First-principles data

Formula	Space group	Method	D(E) averaged from about 0.4 eV below to about 0.4 eV above E_F [states/eV per atom]
Co2ZrSi2	I4/mmm, no. 139	N12	0.593
Mo3Se3I	R-3	HSE06	0.402